## AlF3 (aluminium fluoride), F PKA, α-AlF3, recoil atom with 2 Al neighbours, 176 atoms, 0 K, launched along [-0.74 -0.26 1 0.58] at 97° to the nearest bonded neighbour, passing 0.1 Å from the F atom 2.9 Å along the track, one 24.8 eV trajectory
HSE06 on r2SCAN geometries results
remark: not checked against measurements
stored energy E_stored of the displacement damage after structural relaxation: 5.57 eV